{"compound": "ordered TiSb0.5As0.25P0.25", "space_group": "P-3m1", "method": "r2SCAN meta-GGA", "plasma frequency [eV]": 2.01, "rms Fermi velocity [×10⁵ m/s]": 2.74, "resistivity times mean free path [×10⁻¹⁶ Ω m²]": 37.0, "lowest plasma frequency [eV]": 1.58, "highest plasma frequency [eV]": 2.19, "resistivity times mean free path along best axis [×10⁻¹⁶ Ω m²]": 31.7}
{"compound": "Ba4AgAuI2", "space_group": "P2/m", "method": "r2SCAN+rVV10", "plasma frequency [eV]": 1.07, "rms Fermi velocity [×10⁵ m/s]": 3.22, "resistivity times mean free path [×10⁻¹⁶ Ω m²]": 145, "lowest plasma frequency [eV]": 0.51, "highest plasma frequency [eV]": 1.27, "resistivity times mean free path along best axis [×10⁻¹⁶ Ω m²]": 105}